DFT results

RPBE run on NiAs-type PtSb (P63/mmc), (10-10) surface finished: adsorption energy of CO by RPBE = -0.51 eV
RPBE run on tetragonal Cd2Rh2Lu (I4/mmm, #139), (001) surface plane finished: adsorption energy of CO by RPBE = -0.01 eV
RPBE run on CuSe2 (Pnnm), (101) surface, slab: large finished: adsorption energy of CO by RPBE = -0.08 eV
RPBE run on hexagonal Ag3F2 (P63/mmc, #194), (10-10) surface plane (remark: relaxed again to an a axis 7% longer than its try's) finished: adsorption energy of CO by RPBE = -0.53 eV
RPBE run on cubic Al2PdNi (Fm-3m, #225), (110) surface plane finished: adsorption energy of CO by RPBE = -0.89 eV
RPBE run on hexagonal Nb5N6 (P63/mcm, #193), (10-12) surface plane finished: adsorption energy of CO by RPBE = -0.94 eV
RPBE run on tetragonal Rh2Mg2Sc (I4/mmm, #139), (001) surface plane finished: adsorption energy of CO by RPBE = -0.24 eV
RPBE run on monoclinic Zr2Hf4K2C3O6 (C2/m, #12), (001) surface plane, slab: large finished: adsorption energy of CO by RPBE = -0.24 eV
RPBE run on Pt2Si (I4/mmm) (remark: −0.52 eV on another face) finished: adsorption energy of CO by RPBE = -1.11 eV
RPBE run on monoclinic copper(I) vanadate (C2/c, #15), (10-1) surface plane (remark: relaxed again to an a axis 9% longer than its try's) finished: adsorption energy of CO by RPBE = -1.21 eV, adsorption energy of H2O by RPBE = -0.49 eV, adsorption energy of CO less that of H2O by RPBE = -0.72 eV
RPBE run on trigonal Hf9Li3N11 (P-3m1, #164), (10-11) surface plane finished: adsorption energy of CO by RPBE = -2.88 eV
RPBE run on Cu11Hg4Si5Te20 (I-42m), (001) surface finished: adsorption energy of CO by RPBE = -0.47 eV
RPBE run on Ir4Ga (I4/mmm), (001) surface finished: adsorption energy of CO by RPBE = -0.23 eV
RPBE run on rhombohedral Zn23Pd3 (R3m, #160), (11-20) surface plane, slab: large (remark: relaxed again to a volume 9% larger than its try's) finished: adsorption energy of CO by RPBE = -0.51 eV
RPBE run on orthorhombic platinum silicide, (101) surface plane finished: adsorption energy of CO by RPBE = -1.20 eV
RPBE run on rhombohedral Mg5Bi7Te16 (R3m, #160), (0001) surface plane finished: adsorption energy of CO by RPBE = -0.01 eV
RPBE run on orthorhombic Ga2Rh3Ti (Cmme, #67), (001) surface plane finished: adsorption energy of CO by RPBE = -0.70 eV
RPBE run on orthorhombic IrHf2LuGeAs (Pmmn, #59), (001) surface plane finished: adsorption energy of CO by RPBE = -0.50 eV
RPBE run on Ta9Au2 (I4/mmm), (001) surface finished: adsorption energy of CO by RPBE = -2.89 eV